Simulation summary

C at the N position in Al<sub>3</sub>NP<sub>2</sub> (Imm2, #44) (1 of 9 replaced) was studied in DFT (r2SCAN) (remark: doubtful), where its substitution energy equals 2.89 eV.